Computed values

Task: estimate the ωB97X-D3(BJ) result for the gas-phase protolysis Al(CH3O)(CH3)2 + CH3OH → Al(CH3O)2(CH3) + CH4.
Answer: length of the reacting Al–C bond in the first reactant 1.95 Å, BO_Mayer(Al–C) of the reacting bond in reactant 1 1.07, Al Hirshfeld charge (first reactant) 0.62 e, R_H–O (reacting bond in reactant 2) 0.96 Å and Mayer bond order of the reacting H-O bond in the second reactant 0.98

Task: estimate the r²SCAN ΔSCF on r²SCAN+rVV10 geometries result for an O atom (in CH3O3S; bonded to S; accepting an H bond from O) of reacted MeSO3H (split into CH3O3S (on Ti) and H (on O)) on (001)-oriented anatase TiO2 after surface hydroxylation (4.7 × 10¹⁴ terminal OH groups/cm²) (coverage 0.78 per nm²) (remark: its lab check passed, but had no case like this; the real surface's full reconstruction is left out; other products may be lower).
Answer: O 1s core-level binding energy (CLBE, from the surface's pre-adsorption vacuum level, aligned to one measured peak) 537.74 eV, O 1s BE shift from the substrate signal 2.09 eV, O 1s XPS shift due to initial-state effects, measured from the substrate's own peak 0.24 eV and final-state contribution to the O 1s core-level shift relative to the substrate peak 1.85 eV

Task: estimate the r²SCAN-D4/SMD//B3LYP-D4 result for the aqueous cleavage of the Si-O bond of Si(OH)3-OSi(OSiH3)3 (a cluster model of SiO2) by water (3 further explicit waters, in pure water, an alternative to the lowest path found, associative path) (remark: this method missed its lab check).
Answer: largest free energy barrier at 25 °C measured from the reactants or any preceding minimum 68.6 kJ mol⁻¹

Task: estimate the DD-PBE0 on HSE06 geometries result for the vacancy-zirconium pair (VN–ZrAl) in AlN (charge -1, spin 1/2, about Cs symmetry, nucleus: Al with 3 N at 1.91 to 1.95 Å, 2.75 Å from the atom with the most spin) (remark: the isotropic part lacks core polarization).
Answer: a_iso(²⁷Al) -45.4 MHz and ²⁷Al dipolar hyperfine coupling b (A∥ = a_iso + 2b) -2.51 MHz

Q: What does DD-r²SCAN + one-dimensional multiphonon theory with HSE06 coupling give for tin on the yttrium site (SnY) in cubic Y2O3 (space group #206) (on the Y site with 6 O neighbours at a mean 2.28 Å, net spin 0 μB at charge +1 and 1 μB at charge 0) (remark: one charge is never the lowest (negative U); from an extrapolated curve; near or past the s-wave limit, so it only shows fast capture; such values missed their lab check badly, and real capture can be far faster)?
A: The direct MPE electron capture cross section at 300 K (initial charge +1) is 3.6e-12 cm².

Q: What does RPBE give for the (10-15) symmetric tilt boundary of hcp ruthenium with tilt axis [1-210] (pulled along its normal at 0 K with the lateral lattice held, 60-site bicrystal 2.7 Å across at its narrowest with boundaries 12 Å apart) (remark: not checked against measurements)?
A: The Δσ_ideal/σ_ideal,bulk with the bulk reference loaded the same way in its primitive cell is -34.0 %.

Task: estimate the rev-vdW-DF2 result for the elementary step H2O* → H* + OH* on an Si-terminated MnP-type RhSi(011) slab (lattice setting b < a < c) carrying 12.6 preadsorbed Si per nm² (1.58 nm² cell) (remark: the surface itself rearranges; the layer rearranges into a higher form than its reference, and a lower one may exist; the search may have missed a lower arrangement of the layer).
Answer: length of the breaking O-H bond in the transition state 1.26 Å, magnitude of the imaginary frequency at the transition state in the rigid-slab approximation 1231 1/cm, transition-state net Bader charge of the adsorbate -0.48 e and zero-point energy contribution to the forward activation barrier -0.14 eV

Task: estimate the HSE06 hybrid DFT result for the vacancy-barium pair (VO–BaHf) in monoclinic HfO2 (charge -1, spin 1/2, on the O site with 3 Hf at a mean 2.08 Å, about C1 symmetry, nucleus: Ba with 8 O at 2.38 to 3.37 Å, part of the defect, 3.54 Å from the atom with the most spin) (remark: the isotropic part lacks core polarization).
Answer: isotropic ¹³⁷Ba hyperfine coupling a 451 MHz and anisotropic ¹³⁷Ba hyperfine parameter b (A∥ = a + 2b) 46.5 MHz

Task: estimate the HISS result for the zirconium-sulfur pair (ZrSi–SO) in quartz (SiO2) (space group #154) (net spin 0 μB at charge +2 and 1 μB at charge +1, in a metastable form at charge +1) (remark: it has rearranged away from the named sites; a lower electronic state was found; such values missed their lab check).
Answer: relaxation energy in charge state +2, from the equilibrium geometry of charge state +1 3.19 eV and relaxation energy in charge state +1, from the equilibrium geometry of charge state +2 3.90 eV

Task: estimate the r²SCAN ΔSCF result for an O atom (bonded to 2 Hf at 2.05 to 2.14 Å and 1 Ti at 2.06 Å; 2.8 Å from the defect's centre; 2.1 Å into the amorphous HfO2 from the electrode's outer plane) at an N vacancy (in the electrode's outer plane against the amorphous HfO2) in a stack of a-HfO2/a-SiO2 between TiN(001) electrodes with 1.7 extra O atoms per nm² (remark: atoms' shifts narrowly missed their lab check; one small model of the interface; the stack has a lower, rebuilt form).
Answer: O 1s binding energy shift with respect to the same atom without the defect 0.11 eV

Q: What does harmonic transition-state theory on RPBE//rev-vdW-DF2 give for the reaction CH3F* → CH3* + F* on Si-terminated Mo5Si3(110) (remark: a structure isn't fully relaxed)?
A: The log10 of the backward rate constant in site⁻¹ s⁻¹ at 300 °C and unit coverages is -7.8 and the log10 of the reaction probability per gas-surface collision at 300 °C is -10.1.

Task: estimate the HSE06 hybrid DFT result for a 2% biaxially compression-strained free-standing 2H-WSe2 monolayer carrying a single F adatom (remark: a charge is only barely stable; such values missed their lab check).
Answer: charge-state transition level (1+/0) referenced to the VBM 0.04 eV, charge-state transition level (1+/0) under the CBM 2.11 eV and vacuum-referenced (+1/0) charge transition level -5.36 eV

Q: What does rev-vdW-DF2 give for Hdmap adsorbed on Al-terminated NiAl(100) (Hdmap: 1-dimethylamino-2-propanol)?
A: The minimum adsorbate–surface O–Al distance is 1.98 Å, the minimum adsorbate–surface N–Al distance is 2.25 Å, the max. C-C bond length (adsorbate) is 1.53 Å, the internal C-O bond length of the adsorbate is 1.47 Å and the longest C-N bond length in the adsorbate is 1.50 Å.

Task: estimate the harmonic transition-state theory on optB88-vdW//rev-vdW-DF2 result for the decomposition of chemisorbed or physisorbed RuF2 to surface-bound RuF and F on Al/Ru-terminated RuAl(110) (remark: the same calculation in rev-vdW-DF2 missed its lab check on barriers).
Answer: log₁₀ of the forward rate constant kf (s⁻¹) at 200 °C 7.1, log₁₀ of the forward rate constant kf (s⁻¹) at 300 °C 8.3, log₁₀ of the forward rate constant kf (s⁻¹) at 400 °C 9.1 and log10 of the backward rate constant in site⁻¹ s⁻¹ at 300 °C and unit coverages 6.0

Q: What does HSE06 hybrid DFT give for cadmium on the hafnium site (CdHf) in CdI2-type HfS2 (remark: not converged with the cell's size; a charge may not be stable)?
A: The zero-phonon line (ZPL) for electron capture at q = -1 is 1.34 eV, the lattice reorganization energy λ (e⁻ capture, initial q = -1) is 0.34 eV, the mean phonon energy Eph for capture of an electron by the -1 charge state is 24 meV, the Huang–Rhys factor S (lower bound, electron capture, q = -1) is 14.0, the classical barrier for nonradiative electron capture in the -1 charge state is 0.75 eV and the Eem (radiative e⁻ capture, initial charge -1) is 1.00 eV.

Task: estimate the r²SCAN+rVV10 result for bilayer CdI2 in antiparallel alignment as it slides from the AbC AcB to the AbC BaC configuration (sites lettered from the bottom, anions in capitals).
Answer: lattice constant set equal to that of the freestanding monolayer 4.238 Å

Task: estimate the r²SCAN+rVV10 result for polar orthorhombic HfO2 (space group 29) with cation-site Sr at 6.25% and compensating O vacancies on 3.12% of the O sublattice ((111) film at +2% biaxial strain, one quasi-random Hf30Sr2O62 cell, uniform polarization reversal with the polar and spacer layers swapping roles) (remark: this method missed its lab check; the polar phase is strongly distorted; real films switch at far lower fields).
Answer: ideal coercive field from the steepest point of the switching energy profile, forward 7.3 MV/cm and intrinsic coercive field for backward switching, from the steepest slope of the energy path 6.4 MV/cm

Task: estimate the ωB97M-V/SMD//B3LYP-D4 result for the intermediate in the aqueous oxidation of the Ge-Si bond of GeH2-Si on an edge of a ten-atom cage cut from silicon and capped with H, as on a (100) face, with Si elsewhere (a cluster model of SiGe) by peracetic acid (3 further explicit waters, etchant at 1 mol/L, multistep oxidation; at this point: with the bond whole).
Answer: Wiberg bond index of the Ge–Si bond to the leaving group 0.94, IAO partial charge of the central Ge 0.07 e and q_IAO(leaving Si) 0.29 e

Q: What does rev-vdW-DF2//r²SCAN+rVV10 give for the etch reaction LaCl3(s) + 2 CH3COOH(g) → LaCl(CH3COO)2(g) + 2 HCl(g) of periodic bulk crystal of LaCl3 (space group P63/m) (remark: only r2SCAN+rVV10 has a lab check's verdict)?
A: The overall energy of reaction per atom etched is 2.72 eV.

Task: estimate the r²SCAN ΔSCF result for an In atom (with a share of the trapped electrons; neighbours O at 2.11, 2.23, 2.27 and 2.30 Å; nearest metal In at 2.82 Å; 4.13 Å from the defect) at interstitial H (charge -1; as a hydroxyl; nearest metals Ga at 2.5 Å, Ga at 2.6 Å, In at 2.7 Å, In at 3.2 Å and Ga at 3.2 Å) in amorphous In-Ga-O with In:Ga = 1:2 (remark: not checked against measurements; a learned potential made the glass; metals trap two of the electrons, and in HSE06 such forms are almost never as stable as charge +1; without the cell's charged background, about 0.2 eV higher per unit of positive charge).
Answer: In 3d chemical shift in binding energy, referenced to the average of all In sites in the defect-free film -0.38 eV

Q: What does r²SCAN on a learned potential's geometries give for a single C atom inserted into amorphous Ti35Si22N43 (mean over cells) (remark: a learned potential made the glass)?
A: The ⟨l⟩ along the easiest endless path is 1.3 Å.

Q: What does HSE06-D3(BJ) on r²SCAN+rVV10 geometries give for one Si atom on free-standing graphene with a C6-ring vacancy (where it lands) (remark: the spin state depends on the k-mesh)?
A: The total magnetic moment is 0.00 μB, the m_opp,max within the PAW sphere is 0.57 μB and the largest local magnetic moment (magnitude, within the PAW sphere) is 0.58 μB.

Q: What does a mean-field microkinetic model on RPBE//rev-vdW-DF2 (worse than guessing on published processes) give for thermal Mo(PF3)6/SiH3CH3 ALD of MoSi2 on tetragonal MoSi2(110) with Mo/Si termination (doses: 10 Pa for 2 s then 100 Pa for 10 s, with 5 s purges) (remark: this model missed its lab check; saturation is unsure, as dense layers rebuild the surface; no growth of MoSi2, with solid C favoured; that may be false, as this functional puts deposition too far uphill)?
A: The net GPC (Mo, 400 °C) is 0.00 atoms/nm² and the net GPC (Si, 400 °C) is 0.00 atoms/nm².

Task: estimate the r²SCAN molecular dynamics result for one impact of a neutral 50 eV Ar atom on Si0.5Ge0.5(100)-(2×1):Cl surface with one Cl bonded to each dimer atom (incident along the normal, on a line that passes 1.58 Å from Cl 1.9 Å above the top and 1.82 Å from Si 2.5 Å below the top, slab at 0 K, depths below the host's highest atom, negative above it) (remark: one trajectory, not a mean).
Answer: potential energy change at 27.4 fs 5.51 eV, potential energy change at 32.1 fs 2.90 eV, potential energy change at 61.1 fs 28.06 eV, potential energy change at 168.6 fs 33.26 eV, potential energy change at 336.6 fs 27.18 eV and potential energy change at 543.6 fs 23.24 eV

Task: estimate the HSE06 on r²SCAN geometries result for an In atom (bonded to 4 O and 1 H; to 5 O without the defect; 2.02 Å from the defect) at an O vacancy holding two H (charge +2; as one H on metal and a hydroxyl; the missing O was bonded to 2 In and 1 Ga; nearest metals Ga at 1.7 Å, In at 2.3 Å, In at 2.9 Å, In at 3.3 Å and Zn at 3.4 Å) in amorphous mixed oxide of indium, gallium and zinc in the atomic proportions 3:1:1 (remark: such values missed their lab check, which had only other elements; a learned potential made the glass; includes a lasting rearrangement of the glass).
Answer: nuclear quadrupole interaction constant C_Q(¹¹⁵In) -340 MHz

Task: estimate the LAK on r²SCAN geometries result for an In atom (bonded to 5 O at 2.06 to 2.18 Å) in amorphous mixed oxide of indium, gallium and zinc in the atomic proportions 1:3:6 (defect-free, quenched sample 8) (remark: such values missed their lab check, which had only other elements; a learned potential made the glass).
Answer: nuclear quadrupole interaction constant C_Q(¹¹⁵In) 298 MHz

Q: What does r²SCAN+rVV10 give for the band of the symmetric N-C stretch of CH3 bonded to N (mixed with the bend of OH bonded to two Al; rock of CH3 bonded to N; one mode per cell) at the reacting site after the step O-H* + SiMe2(NMe2)2 → O-SiMe2(NMe2)* + HNMe2 on hydroxylated α-Al2O3(0001), with 15.3 bridging OH per nm² (1.4 nm² cell) (remark: not checked against measurements; the product may have lower forms)?
A: The infrared intensity I⊥ (per cell, field perpendicular to the surface plane) is 15 km/mol.

Q: What does HISS give for an O vacancy with added H and F near the interface of monoclinic HfO2(001) on amorphous SiO2 (0.2 Å into the monoclinic HfO2 from interface 1) (remark: one site in one model; a metastable level in HSE06; includes a wider rearrangement of the stack; the same calculation in HSE06 missed its lab check)?
A: The Fermi level above the monoclinic HfO2 VBM at which charge states +2 and +1 have equal formation energy is 5.59 eV, the Fermi level above the monoclinic HfO2 VBM at which charge states 0 and -1 have equal formation energy is 6.32 eV and the Fermi level above the monoclinic HfO2 VBM at which charge states -1 and -2 have equal formation energy is 5.85 eV.

Q: What does HSE06 on r²SCAN geometries (VASP) give for N_C at the ISF on the (111) plane in C (space group #227) (charge +1, relative to its site in the bulk) (remark: not checked against measurements)?
A: The E_seg (hexagonal stacking, 0.3 Å from the fault midplane) is 0.027 eV, the E_seg (hexagonal stacking, 1.8 Å from the fault midplane) is 0.020 eV and the E_seg (cubic stacking, 3.9 Å from the fault midplane) is 0.008 eV.

Q: What does HSE06-D3(BJ)//r²SCAN+rVV10 give for the reaction H2O(g) + C2H5* → OH* + C2H6(g) (exchange with a surface group; the molecule's H atom bonds to the surface group's C atom, and the rest of the molecule stays on the surface) at a surface Ga atom on otherwise H-terminated GaN(0001) (H on three top atoms in four, a neighbouring Ga bears H, 1.05 nm² cell) (remark: not checked against measurements)?
A: The adsorption energy before reaction (negative if bound) is -1.33 eV, the reaction energy ΔE, separated reactants → separated products is -0.40 eV, the reaction energy ΔE, separated reactants → adsorbed products (before desorption) is -0.92 eV and the desorption energy of the volatile product is 0.52 eV.

Q: What does r2SCAN meta-GGA give for N on O's site in HfZrO4 (space group Pc) (on the O site with 1 Hf + 2 Zr neighbours at a mean 2.11 Å, net spin 0 μB at charge +3 and 1 μB at charge +2, in a metastable form at charge +2) (remark: it has rearranged away from the named sites; this method missed its lab check)?
A: The charge-state transition level (3+/2+) referenced to the VBM is 0.82 eV and the charge-state transition level (3+/2+) under the CBM is 3.65 eV.

Task: estimate the r²SCAN-D4/SMD//B3LYP-D4 result for the breaking of the Ge-O bond in a cluster model of GeO, Ge(OH)-OGeOH, by HF with H3O⁺ participation in the aqueous phase (3 further explicit waters, etchant at 1 mol/L, its parts already together, associative path) (remark: this method missed its lab check).
Answer: relative free energy ΔG of the adduct IM1 at 25 °C (separated reactants taken as zero) -28.5 kJ mol⁻¹, Gibbs energy of the second transition state relative to the separated reactants (Ge-F forms, Ge-O breaks and H transfer, 25 °C) 0.2 kJ/mol, Gibbs free energy of the second intermediate (adduct) relative to the separated reactants at 25 °C -36.9 kJ mol⁻¹, Gibbs free energy of the third intermediate (adduct) relative to the separated reactants at 25 °C -44.0 kJ mol⁻¹, Gibbs energy of the fourth transition state relative to the separated reactants (Ge-O forms and Ge-O breaks, 25 °C) -26.8 kJ/mol and relative free energy of the product complex (PC) at 25 °C, with the sum of the isolated reactants set to zero -42.5 kJ mol⁻¹